Simulation summary

formula & space group & system & functional & remark & result \\
\hline
Al$_{5}$GaP$_{3}$As$_{3}$ & #25 & neutral vacancy on the As sublattice (VAs) (site 1 of 3), 24-atom cell, from the pure elements & GGA-PBEsol & - & defect formation energy 3.7 eV \\
Sr2Sc2CuAgTe6 & Amm2 & - & GGA-PBEsol & - & energy of mixing from SrScCuTe3 and SrScAgTe3 in the Cmcm structure 0.424 meV/atom \\
RuOs2P12 & P-1 & - & B3LYP & - & median energy of the optical transitions 5.657 eV \\
skutterudite Pt$_{4}$BaGe$_{12}$ & - & Pd atom occupying a Pt lattice site (PdPt), 1 in 8 & HSE & - & substitution energy 0.5 eV \\
SnGeSi$_{4}$ & #156 & In atom occupying a Ge lattice site (InGe) (next to 1 Ge and 3 Si), 1 in 6 & optB86b-vdW & - & density of states within about 0.4 eV of the Fermi level 0.099 states/eV per atom \\
MgSiO3 post-perovskite & Cmcm & In substituting for Si, 1 in 12 & r²SCAN & - & substitution energy 6.6 eV \\
Al$_{5}$W$_{2}$Ti & #123 & neutral Al-on-Ti antisite (AlTi), 32-atom cell, from the pure elements & r2SCAN+SOC & - & defect formation energy 0.3 eV \\
tungsten digermanide (WGe$_{2}$) & #139 & Au atom occupying a W lattice site (AuW), 1 in 9 & optB88-vdW & - & density of states within about 0.4 eV of the Fermi level 0.308 states/eV per atom \\
SnAl$_{4}$Pt$_{3}$La$_{2}$ & #115 & - & r2SCAN+SOC & - & density of states within about 0.4 eV of the Fermi level 0.539 states/eV per atom \\
Ti2GeO6 & C222 & - & GGA-PBEsol & - & density 2.594 g/cm³; mean distance to the nearest neighbour 1.770 Å; lattice constant a 5.659 Å; lattice constant b 9.686 Å; lattice constant c 6.174 Å; mean distance from Ti to its 4 nearest neighbours 1.804 Å \\
Zr$_{6}$ScN$_{8}$ & #225 & neutral vacancy on the N sublattice (VN) (5-fold site), 30-atom cell, from the pure elements & MS-PBEl & doubtful: it includes the strain energy of another functional's geometry & defect formation energy 3.1 eV \\
Au$_{6}$PdMg & #69 & (110) surface, 9.3 Å film & HSE & - & density of states within about 0.2 eV of the Fermi level 0.291 states/eV per atom \\
Cu$_{3}$Pd$_{7}$ & #12 & neutral vacancy on the Cu sublattice (VCu) (next to 2 Cu and 10 Pd), 30-atom cell & GGA-PBEsol & - & density of states within about 0.4 eV of the Fermi level 1.082 states/eV per atom \\
Al$_{2}$CuPt$_{2}$Ti & #10 & - & HSE & - & density of states within about 0.4 eV of the Fermi level 0.307 states/eV per atom \\
Sc5AuAl4 & P4/mmm & neutral Sc vacancy (site 2 of 3), 40-atom cell, from the pure elements & DFT-LDA & doubtful: it includes the strain energy of another functional's geometry & defect formation energy 1.6 eV \\
CsCl-type rhodium aluminide & - & Ru atom occupying an Al lattice site (RuAl), 12.5% Ru & mBEEF & - & density of states within about 0.4 eV of the Fermi level 0.575 states/eV per atom; spin polarisation near the Fermi level -12.45 %; largest spin moment on one atom 1.176 μB \\
Co5Pt7 & Cm & Ir substituting for Co (site 4 of 5), 1 in 15 & r²SCAN & - & density of states within about 0.4 eV of the Fermi level 0.825 states/eV per atom; spin polarisation near the Fermi level -40.58 %; net spin moment of the cell 36.17 μB; largest spin moment on one atom 2.268 μB \\
WNb$_{3}$SeTe$_{7}$ & #8 & neutral vacancy on the Te sublattice (VTe) (site 3 of 7), 36-atom cell, from the pure elements & DFT-LDA & doubtful: it includes the strain energy of another functional's geometry & defect formation energy 2.7 eV \\
TiVN & P3m1 & (11-20) surface, 5.8 Å film & GGA-PBEsol & - & computed band gap 0.0 eV \\
WMoRu4Ir2 & Amm2 & neutral Ir vacancy, 32-atom cell, from the pure elements & r2SCAN+rVV10+SOC & doubtful: it includes the strain energy of another functional's geometry & defect formation energy 3.9 eV \\
Au2Zn3 & P-3m1 & (10-10) surface, 11.1 Å film & r²SCAN & - & surface energy 1.2 J/m² \\
Ca2TiNi3As4 & C222 & P substituting for As (site 2 of 3), 1 in 12 & GGA-PBEsol & - & lattice constant a 5.761 Å; lattice constant b 5.777 Å; lattice constant c 9.946 Å; mean distance from the doped site to its 4 nearest neighbours 2.256 Å; change in volume per atom -0.829 % \\
Ni$_{8}$Pt$_{2}$Fe & - & (100)-oriented film, about 12 Å thick (on the ordered crystal's own axes), with Co for the outermost Pt & r²SCAN & - & net moment 1.0 μB per atom \\
ScHf2B6 & P-31m & W substituting for Hf, 1 in 12 & r²SCAN & - & lattice constant a 5.417 Å; lattice constant c 3.470 Å; mean distance from the doped site to its 12 nearest neighbours 2.487 Å; change in volume per atom -1.089 % \\